Formula & Theory & Remark & Energy of the configuration with broken surface bonds relative to the lowest-energy intact one [eV] \\
\hline
W_3 on clean rutile TiO$_2$(110) & r²SCAN+rVV10 & depends on the slab's thickness; this method missed its lab check; reactions weren't searched for, so a lower one may exist & -0.65 \\
Ta_n cluster (n = 3) on silylated α-cristobalite SiO$_2$(101) (OSiMe3 coverage 2.4 nm⁻², OH coverage 2.4 nm⁻²) & r²SCAN+rVV10 & this method missed its lab check; reactions weren't searched for, so a lower one may exist & -4.62 \\
3-atom Fe cluster on CH$_3$-terminated Si(111), with one CH$_3$ per top-layer Si atom & r²SCAN+rVV10 & this method missed its lab check; reactions weren't searched for, so a lower one may exist & 2.24 \\
Nb_3 cluster on TiN(111) with NH at 100% of the next-layer N sites & r²SCAN+rVV10 & an idealized termination; this method missed its lab check; reactions weren't searched for, so a lower one may exist & -5.14 \\
Mg_3 cluster on a 1T-PtSe$_2$ monolayer & r²SCAN+rVV10 & this method missed its lab check; reactions weren't searched for, so a lower one may exist & -4.29 \\
a 4-atom Mn cluster on hydroxylated monoclinic HfO2(-111), with 2.3 terminal OH and 2.3 bridging OH per nm² & r²SCAN+rVV10 & this method missed its lab check; reactions weren't searched for, so a lower one may exist & -1.29 \\
supported 2-atom Mg cluster on adsorbate-free C54-TiSi$_2$(001) & r²SCAN+rVV10 & the thin slab distorts; the surface is metastable, as it has a lower form; this method missed its lab check; reactions weren't searched for, so a lower one may exist & -0.98 \\
supported W_5 cluster on bare hex-La$_2$O$_3$(0001) & r²SCAN+rVV10 & this method missed its lab check; reactions weren't searched for, so a lower one may exist & 0.02 \\